{"compound": "MgMnRhPt intermetallic", "space_group": "F-43m", "system": "(110) slab, 8.6 Å film", "method": "DFT-PBEsol", "workfunction [eV]": 4.47}
{"compound": "Ti5TaN6", "space_group": "C2/m", "system": "(010) surface, 4.5 Å film", "method": "DFT-r2SCAN", "workfunction [eV]": 3.12}